(010)-oriented orthorhombic intermetallic VCr surface (Cmmm), d_slab = 8.3 Å
functional: GGA-PBEsol
surface energy: 3.1 J/m2

orthorhombic Sr2Zn3O5 (strontium zinc oxide) (Immm), (010) slab, d_slab = 8.4 Å
functional: LDA
remark: doubtful: it includes the strain energy of another functional's geometry
surface energy: 1.1 J/m2

rhombohedral KTlO2 (potassium thallium oxide) (R-3m), (11-20) slab, d_slab = 8.6 Å
functional: r²SCAN
surface energy: 0.7 J/m2

BaPtPdAl2 (Cmme), (110) surface, 6.7 Å film
functional: HISS
remark: doubtful: it includes the strain energy of another functional's geometry
surface energy: 0.8 J/m2

FeRh5Ga4 (P4/mmm), (110) surface, 8.4 Å film
functional: HSE
remark: doubtful: it includes the strain energy of another functional's geometry
surface energy: 1.6 J/m2

(100)-oriented perovskite CrInO3 surface, d_slab = 10.7 Å
functional: optB88-vdW
remark: not the ground state; doubtful: it includes the strain energy of another functional's geometry
surface energy: 1.7 J/m2

InAl4P4As (Imm2), (100) surface, 7.9 Å film
functional: GGA-PBEsol
surface energy: 0.9 J/m2

(10-10)-oriented hexagonal intermetallic IrCu3 surface (P6_3/mmc), d_slab = 13.4 Å
functional: optB88-vdW
remark: doubtful: it includes the strain energy of another functional's geometry
surface energy: 2.1 J/m2

Sr2Ir2CuSi3 (Amm2), (010) surface, 10.5 Å film
functional: PET-OMat-S (machine-learned potential)
surface energy: 1.1 J/m2

(11-20)-oriented rhombohedral TiNa2TeO6 surface (R-3), d_slab = 10.8 Å
functional: r²SCAN
surface energy: 1.2 J/m2

tetragonal Hf4ZrC5 (hafnium zirconium carbide) (I4/m), (110) slab, d_slab = 5.2 Å
functional: HSE
remark: doubtful: it includes the strain energy of another functional's geometry
surface energy: 3.0 J/m2

HfVGe (P4/nmm), (100) surface, 7.3 Å film
functional: HSE
remark: doubtful: it includes the strain energy of another functional's geometry
surface energy: 2.7 J/m2